Simulation summary

Calculations on Sc₂O₂Se in P3̄m1 (temperature: 300) with Boltzmann equation in PET-MAD, on a structure that the potential relaxed and DFT didn't yield a mean LTC at 300 K (phonon Boltzmann equation, machine-learned force field) of 11.03 W/(m K), a maximum directional lattice thermal conductivity κ_lat at T = 300 K (BTE with MLIP force constants) of 11.70 W/(m K), a smallest eigenvalue of κ_lat (ML potential, phonon BTE, T = 300 K) of 9.68 W/(m K), a κ_L anisotropy (max/min) at 300 K from the phonon BTE with an ML potential of 1.21, a directionally averaged lattice thermal conductivity κ_L of the isotopically pure crystal at 300 K from the phonon BTE with an ML potential of 11.45 W/(m K) and a MLIP-predicted mean relative line width of the phonon modes at 300 K from the Peierls-Boltzmann equation of 1.46 %.

With TASK, we obtain for Cd2SeS in P3m1 a theoretical difference between the minimum direct gap and the fundamental gap with the TASK functional of 0.00 eV.

With r2SCAN+rVV10, we obtain for As₂TeSe₂ in R3̄m a mass density of 5.86 g cm⁻³, a formation energy with respect to competing phases of 70 meV atom⁻¹ and a cohesive energy of 2.82 eV atom⁻¹.

With HSE06 hybrid DFT, we obtain for K2NiP2 in Cmcm a κ_ph at 300 K along the most thermally conductive direction, from the BTE at the HSE06 level of 1.88 W/(m K).